TiMnCo2Pt2Al2 (P-4m2) was studied in DFT (r2SCAN), where its unscreened plasma energy of free electrons equals 3.42 eV, its least unscreened plasma energy over polarisations equals 3.06 eV, its lowest plasmon equals 17.52 eV, its sunlight absorbed by an opaque piece equals 51 %, its daylight through a 10 nm film equals 17 % and its width of hyperbolic range equals 0.00 eV.